{"formula": "Zn2SnO4", "sg": "P4122", "case": "interstitial Mo", "xc": "HSE06", "remark": "the guest may have taken a host atom's site; this charge state isn't settled", "nearest-neighbor Mo-O distance (charge state +4) [angstrom]": 1.94, "nearest-neighbor Mo-O distance (charge state +3) [angstrom]": 2.06}